Simulation summary

## AlP [F-43m], 90° Shockley partial, Burgers vector 1/6⟨112⟩, line along ⟨110⟩, glide plane (111), core structure: glide set, with the double-period reconstruction, dipole array with cores 19 Å apart
r2SCAN results
remark: not checked against measurements
d_min(Al-P) at the Al core: 2.32 Å
maximum Al–P bond length at the Al core: 2.50 Å
smallest Al-Al bond distance at the Al core: 2.57 Å
largest Al–Al bond distance at the Al core: 2.58 Å